We ran PET-OMat-S (machine-learned potential) on a neutral Mo vacancy (site 3 of 3) in W4Mo3CrC8 (Amm2) (32-atom cell, from the pure elements) and found that its defect formation energy is 5.79 eV. When a neutral K interstitial in NiK2Br5 (#107) (32-atom host supercell, chemical potentials taken from the elemental phases) is calculated with MACE-MPA-0 (machine-learned potential) (remark: doubtful: it relaxed to a cell whose proportions differ from the given one's by over 8%), the defect formation energy is -2.80 eV. We ran PET-OMat-S (machine-learned potential) on a neutral vacant Pd site in AgPd3Ca2 (#166) (24-atom host supercell, chemical potentials taken from the elemental phases) and found that its defect formation energy is 1.77 eV. We ran rMS-RPBEl on a neutral vacant As site (site 4 of 4) in Al7P3As4 (#160) (42-atom host supercell, chemical potentials taken from the elemental phases) (remark: doubtful: it includes the strain energy of another functional's geometry) and found that its defect formation energy is 3.87 eV.